Calculated properties

crystal	space group	system	method	remark	result
In2AlAs3	Cm	Ge substituting for Al, 1 in 5	DFT-r2SCAN	-	calculated maximum gap around the Fermi energy 0.428 eV; calculated energy gap between occupied and unoccupied states 0.000 eV
Sn2ZnO3 (tin zinc oxide)	Pmmn	nanosheet, layer count 1	rVV10	-	VBM depth below vacuum 5.4 eV
Zn5S2SeTe2	Cm	-	DFT-PBEsol	-	volume per atom 23 Å3/atom
C2N2H5Cl	Cmc21	nanosheet, 3-layer-thick film	rev-vdW-DF2	doubtful	VBM depth below vacuum 7.4 eV
Ca3SnPb2Hg3O6Cl6	Cm	-	DFT-HSE06	-	volume per atom 21 Å3/atom
intermetallic TaRu3Al2	P4/mmm	-	PET-MAD-S 1.6 (machine-learned potential)	-	shear modulus (VRH average) 119.3 GPa; isotropic Young's modulus in the Voigt–Reuss–Hill (VRH) scheme 300.5 GPa; C11 388.7 GPa; C12 132.6 GPa; C13 106.4 GPa; C33 400.4 GPa
Ga5AlN5As	P3	neutral vacant Ga site (Va_Ga) (site 3 of 3), supercell of 36 atoms	PBEsol+SOC	-	net spin magnetic moment per cell 2.925 μ_B; largest on-site spin moment 0.361 μ_B; maximum magnitude of the site-projected orbital moment 0.005 μ_B
intermetallic BaCuSn3 (100) surface	I4mm	9.8 Å thick film	DFT-PBEsol	doubtful	DOS within ~0.2 eV of EF 0.304 states/eV per atom
SrPd4Si (strontium palladium silicide)	Pmma	Y incorporated on the Sr sublattice (Y_Sr), substitution level 1/4	DFT-r2SCAN	-	DOS within ~0.4 eV of EF 0.316 states/eV per atom
intermetallic LaPdAuSn2	P21/m	-	DFT-r2SCAN	-	lattice constant a 4.683 angstrom; lattice constant b 4.663 angstrom; c lattice constant 10.74 angstrom; density ρ 9.628 g/cm^3; avg. NN distance rNN 2.799 angstrom; lattice parameter β (conventional cell) 90.82 °
intermetallic BaZnGa	P63/mmc	neutral Zn-on-Ga antisite defect (Zn_Ga), supercell of 24 atoms	DFT-PBEsol	-	DOS within ~0.4 eV of EF 0.843 states/eV per atom
CaMgRuH6 (calcium magnesium ruthenium hydride)	F-43m	Be incorporated on the Mg sublattice (Be_Mg), substitution level 1/8	DFT-HSE06	-	calculated maximum gap around the Fermi energy 3.859 eV; calculated energy gap between occupied and unoccupied states 3.859 eV
Cu6Zn5Ge (copper zinc germanide)	P2/m	neutral vacant Cu site (Va_Cu) (next to 4 Cu, 1 Ge and 7 Zn), 24-site supercell, all Δμ = 0 relative to the elemental phases	DFT-HSE06	doubtful: it includes the strain energy of another functional's geometry	E_f 0.4 eV
CeFeGe3 (cerium iron germanide)	Fmm2	-	DFT-r2SCAN	-	volume per atom 18 Å3/atom
intermetallic ScZrPd4Ga2	P-6m2	Ag incorporated on the Pd sublattice (Ag_Pd) (next to 3 Ga, 4 Pd, 3 Sc and 1 Zr), substitution level 1/16	DFT-r2SCAN	-	lattice constant a 4.293 angstrom; c lattice constant 8.572 angstrom; ⟨dNN⟩ (dopant site, 11-fold coordination) 2.828 angstrom; relative change in volume per atom 0.560 %
intermetallic Ti2WCu4Al (010) surface	P21/m	5.0 Å thick film	DFT-HSE06	-	work function Φ 3.7 eV